single adatom of Ru on Cu(100) with one quarter of its top-layer sites taken by Au / r²SCAN+rVV10 (remark: the adatom is metastable, as it's lower once it enters or rearranges the surface; the added element's arrangement is assumed) / energy change when the adatom swaps with a surface atom -0.584 eV
single adatom of Cu on Mo(110) with one quarter of its top-layer sites taken by Co / DFT (PBEsol) (remark: the added element's arrangement is assumed) / energy change when the adatom swaps with a surface atom 0.524 eV
a single Ru adatom on fcc Co(100) / RPBE / energy change when the adatom swaps with a surface atom -0.141 eV
single adatom of Ru on Ta(110) with one quarter of its top-layer sites taken by Pt / r²SCAN+rVV10 (remark: the added element's arrangement is assumed) / energy change when the adatom swaps with a surface atom -0.311 eV
single adatom of Ru on W(110) with one quarter of its top-layer sites taken by Ni / r²SCAN+rVV10 (remark: the added element's arrangement is assumed) / energy change when the adatom swaps with a surface atom -0.220 eV
a single Ru adatom on Ag(100) / r²SCAN+rVV10 / energy change when the adatom swaps with a surface atom -0.723 eV
W adatom on Ru(10-10) / DFT (PBEsol) / energy change when the adatom swaps with a surface atom -0.559 eV